Computed values

crystal & system & method & remark & result \\
\hline
polar orthorhombic (Pca21) Hf0.5Zr0.5O2 with Ga on 6.25% of the cation sites and F on 3.12% of the anion sites & stress-free, one quasi-random Hf15Zr15Ga2O62F2 cell, uniform polarization reversal with oxygen crossing the cation planes, through Pbcm & r2SCAN+rVV10 & - & average displacement of the anions with respect to the cations 0.752 Å; path-averaged effective charge of an anion -1.96 e \\
otherwise clean GaAs(111)A-2×2 & reaction AsH3(g) + CH3* → AsH2* + CH4(g) (exchange with a surface group; the molecule's H atom bonds to the surface group's C atom, and the rest of the molecule stays on the surface) at a surface Ga atom, a neighbouring As bears H, 1.66 nm² cell & HSE06-D3(BJ)//r2SCAN+rVV10 & not checked against measurements & E$_{ads}$ before reaction (negative = bound) -0.66 eV; reaction energy ΔE, separated reactants → separated products -1.05 eV; E(adsorbed products) − E(separated reactants), before desorption -1.25 eV; ΔE$_{des}$ of the gaseous product 0.21 eV \\